Computed values

[PBE+D3(BJ)] indium gallium oxide InGa3O6 (Cm, monoclinic), at 12 gigapascals: me* = 0.23 m0
[LAK] LiYSeTe (P3m1): me* = 0.59 m0
[vdW-DF-C09] WMoSSe3 (P3m1, trigonal), (0001) biaxial strain, ε = +1.5%: me* = 0.71 m0
[DFT (PBE)] GeSi2N4 (Pm, monoclinic), (001) biaxial strain, ε = -2%: me* = 0.41 m0
[DFT-LDA] Ge2Si (P3m1, trigonal) (remark: doubtful: the k-points may have missed a band edge, or a crossing of bands): me* = 0.30 m0
[DFT (PBEsol)] CsGeI3 (R3m), +1% biaxial strain in the (11-20) plane, other dimensions held: me* = 0.23 m0
[DFT (PBEsol)] GaAlB2N4 (P3m1, trigonal), +1.5% (0001) biaxial strain, out-of-plane dimension fixed: me* = 0.65 m0
[DFT (PBE)] indium telluride In2Te3, atomically thin sheet: me* = 0.17 m0
[DFT (r2SCAN)] BaSrTi2O6 (P4/mmm), +1.5% biaxial strain in the (001) plane: me* = 0.61 m0
[DFT (PBEsol)] chalcopyrite LiInS2: me* = 0.29 m0
[DFT (PBEsol)] indium gallium aluminum nitride InGaAl2N4 (Pm, monoclinic): me* = 0.20 m0
[r2SCAN+D3(BJ)] Bi2Sb4SeTe8 (Cm, monoclinic) (remark: doubtful): me* = 0.15 m0
[PBEsol+U] scandium titanium tantalum oxide ScTiTaO6 (P42nm, tetragonal), with the lattice vectors of AlTiTaO6: me* = 1.68 m0
[DFT (PBE)] BiInSb4Te9, sheet, +1.6% biaxial strain in its plane: me* = 0.57 m0
[DFT (PBE)] indium gallium phosphide In5GaP6 (P3m1, trigonal): me* = 0.05 m0
[DFT (PBEsol)] Cs2LiInCl6 (P4/mmm), +1.6% biaxial strain in the (001) plane, other dimensions held (remark: doubtful: the differences between the cells may be largely numerical noise or rounding): me* = 0.62 m0
[DFT (PBEsol)] Mg6O5S (P2/m, monoclinic), -2.25% axial strain along [010] at fixed cross-section: me* = 0.32 m0
[DFT (PBEsol)] anatase-type ZrO2 (I41/amd), -2% biaxial strain in the (110) plane: me* = 0.59 m0
[revPBE] beta-CuCl, +1.6% axial strain along [1-100] at fixed cross-section: me* = 0.29 m0; vs experiment: unstrained CuCl (F-43m): electron mass 0.43 m_e
[rev-vdW-DF2] PtP2SnSe6 (C2), -0.5% uniaxial strain along [001]: me* = 0.54 m0
[DFT-LDA] antifluorite K2Te, [001]–[110] shear strain: +6.75%: me* = 0.28 m0
[r2SCAN+D3(BJ)] TeBr2 (P42/mnm, tetragonal), at 2 gigapascals: me* = 0.37 m0
[DFT (PBE)] AlBN2 (Cm, monoclinic), (001) biaxial strain, ε = -1%: me* = 0.77 m0
[DFT (PBEsol)] hafnium tin oxide HfSnO4 (Cmmm, orthorhombic): me* = 0.33 m0